Calculated properties

AsEuPZn2 (P3m1); PBE (remark: doubtful); density of electronic states g(E) within roughly 0.2 eV on either side of the Fermi level 0.362 states/eV per atom; spin polarization around the Fermi energy 85.12 %